DFT results

r2SCAN+rVV10 run on Bi2InS4Cl in C2/m, (10-1) surface, ending in S over S and Bi finished: directionally averaged tensile surface stress = 0.6 N/m
r2SCAN run on RhSrSi2(10-1) in P21/m, monoclinic, top layer Sr, then Rh finished: directionally averaged tensile surface stress = 1.0 N/m
r2SCAN run on MgCu2-type Fe2Y(100), top layer a half-occupied layer of Fe, then Y finished: directionally averaged tensile surface stress = 1.4 N/m
r2SCAN run on TiMo3N4 in Pm-3m, (110) surface, ending in half a plane of Mo2N2 over TiMoN2 finished: directionally averaged tensile surface stress = 4.5 N/m
r2SCAN run on In2Sc6O(111) in Fm-3m, cubic, top layer a half-occupied layer of O, then Sc3In finished: directionally averaged tensile surface stress = 0.1 N/m
r2SCAN run on Zn2AgLa3(100) in P4/mmm, tetragonal, top layer a half-occupied layer of La, then AgZn2 finished: directionally averaged tensile surface stress = 0.2 N/m
r2SCAN+rVV10 run on AlLaBaTe4(001) in P21/m, monoclinic, top layer Ba, then Te finished: directionally averaged tensile surface stress = 0.2 N/m
r2SCAN run on MgMn3Ru3As4 in P-6m2, (11-20) surface, ending in As over MnRu finished: directionally averaged tensile surface stress = 2.1 N/m
r2SCAN run on B2 CoSi(111), top layer a half-occupied layer of Co, then Si finished: directionally averaged tensile surface stress = 4.2 N/m
r2SCAN run on Hf2YN3(0001) in P-3m1, trigonal, top layer a half-occupied layer of Y, then N finished: directionally averaged tensile surface stress = 2.6 N/m
r2SCAN run on YIrGa in Pnma, (100) surface, ending in Y over Ga finished: directionally averaged tensile surface stress = 1.8 N/m
r2SCAN run on η2-CuAl in C2/m, (51-1) surface, ending in CuAl2 over Cu3Al finished: directionally averaged tensile surface stress = 2.2 N/m
r2SCAN run on TaIr3Ba4O12(01-12) in R-3m, rhombohedral, top layer Ba, then O finished: directionally averaged tensile surface stress = 0.6 N/m
r2SCAN run on CrP4 in C2/c, (110) surface, ending in half a plane of P over P finished: directionally averaged tensile surface stress = 1.9 N/m
r2SCAN run on SnTi2Sc(001) in Cmcm, orthorhombic, top layer SnTi2Sc, then SnTi2Sc finished: directionally averaged tensile surface stress = 1.2 N/m
r2SCAN run on RuSc3C4(20-1) in C2/m, monoclinic, top layer a half-occupied layer of Sc, then 2 C, Sc and Ru finished: directionally averaged tensile surface stress = 0.7 N/m
r2SCAN run on GaIr2Sc(111) in P4/mmm, tetragonal, top layer GaIr2Sc, then GaIr2Sc finished: directionally averaged tensile surface stress = 3.7 N/m
r2SCAN run on La4V5Si4O22 in C2/m, (010) surface, ending in half a plane of V2O12 over La4V3Si4O10 finished: directionally averaged tensile surface stress = 0.4 N/m
r2SCAN run on Ba3CaIr2O9 in C2/c, (001) surface, ending in half a plane of BaO3 over Ir, BaO3, Ca, BaO3, Ir, BaO3 and Ir finished: directionally averaged tensile surface stress = -0.9 N/m
r2SCAN run on Ir2CaGe2(101) in I4/mmm, tetragonal, top layer a half-occupied layer of Ca, then Ir finished: directionally averaged tensile surface stress = 0.1 N/m
r2SCAN run on MoNi3 in Pmmn, (100) surface, ending in MoNi3 over MoNi3 finished: directionally averaged tensile surface stress = 2.6 N/m
r2SCAN run on CuSmP2(001) in I4/mmm, tetragonal, top layer a half-occupied layer of P, then Sm finished: directionally averaged tensile surface stress = -0.1 N/m
r2SCAN run on Ta5TiC4(100) in C2/m, monoclinic, top layer Ta2C, then TiTaC2 finished: directionally averaged tensile surface stress = 2.7 N/m
r2SCAN run on α-Pa(101), top layer Pa, then Pa finished: directionally averaged tensile surface stress = 1.9 N/m
r2SCAN run on RbOH(010) in Cmc21, orthorhombic, top layer H, then O finished: directionally averaged tensile surface stress = 0.1 N/m
r2SCAN run on A15 Nb3Sb(110), top layer a half-occupied layer of Sb, then Nb finished: directionally averaged tensile surface stress = 2.7 N/m
r2SCAN run on Hf4N in Pm-3m, (110) surface, ending in half a plane of Hf2N over 2 Hf finished: directionally averaged tensile surface stress = 0.6 N/m
r2SCAN run on Al2AuTi3(010) in Cmmm, orthorhombic, top layer Ti, then Al finished: directionally averaged tensile surface stress = 1.7 N/m
r2SCAN run on GeMoO4(110) in I41md, tetragonal, top layer 2 O, then GeMo finished: directionally averaged tensile surface stress = 1.5 N/m
r2SCAN run on Ti6O(0001) in P-31m, trigonal, top layer a half-occupied layer of O, then 3 Ti finished: directionally averaged tensile surface stress = 0.7 N/m
r2SCAN run on CuYS2(100) in Pnma, orthorhombic, top layer S, then Y finished: directionally averaged tensile surface stress = 0.3 N/m
r2SCAN run on In4AuPdSr2(100) in Amm2, orthorhombic, top layer a half-occupied layer of SrAu, then In finished: directionally averaged tensile surface stress = 0.9 N/m